DFT results

Co₆La₁₂Mg (Im-3); r²SCAN; La-site Vzz -8.49 ×10²¹ V/m²; electric field gradient asymmetry η at the lanthanum nucleus 0.35; magnitude of e²qQ/h at the La site 42.3 MHz; highest La NQR frequency 8.94 MHz; Mg-site Vzz 0.03 ×10²¹ V/m²; Co-site Vzz -3.64 ×10²¹ V/m²
CsWBr6 (R3m); r2SCAN+U+rVV10; band gap pressure coefficient -126 meV/GPa; calculated band-gap deformation potential dE_g/d ln V 1.39 eV; calculated dE_g^dir/d ln V 0.53 eV; d ln μ/d ln V of the magnetic moment μ -0.05; bulk modulus 11.0 GPa
Cs3Ba(AsO4)2 (C2/m); r²SCAN; formation energy relative to the convex hull 61 meV atom⁻¹; cohesive energy 4.24 eV atom⁻¹; mass density 4.68 g/cm^3
MgZr2Zn2 (P4/mbm); r²SCAN; formation energy from the elements -0.2 eV atom⁻¹